Simulation summary

mBJ run on Cu2ZnSnS2Te2 [Fmm2], at 8 GPa finished: calculated band gap = 0.16 eV
DFT-PBEsol run on monoclinic Al6SbAs5 [Cm] (remark: doubtful: the gap is so narrow that the bands may be crossed or inverted) finished: calculated band gap = 0.02 eV
HSE12 run on orthorhombic Au-Ag-Pd compound Au6AgPd [Cmmm], in the Au6LiAg lattice finished: calculated band gap = 0.00 eV
DFT-PBEsol run on orthorhombic Sr2Bi2O7 (strontium bismuth oxide) [Imma], under biaxial strain of +1% in the (010) plane, other dimensions fixed finished: calculated band gap = 0.30 eV